Calculations on Ag$_2$CoO$_4$Sn [#12] (spins alternating (001) planes) with HSE03 yield a net spin moment of 0.00 μB/atom.